Ru(0001) slab with an ordered (2×2) overlayer of O adatoms in threefold hcp positions (¼ monolayer), surface O atom (bonded to Ru, and to Si of the adsorbate; 0.9 Å above the adsorbate-free surface's top heavy atom) beside reacted SiH3 (split into SiH2 (on O and Ru) and H (on Ru)), coverage 0.99 × 10¹⁴ cm⁻²
functional: r²SCAN+rVV10
remark: other products may be lower
bonded O–Ru distance: 2.05 Å
interatomic distance of the O-Si bond (substrate to adsorbate): 1.62 Å